HSE06 gives RbKNaSb (space group P63mc) a bulk modulus of 14 GPa.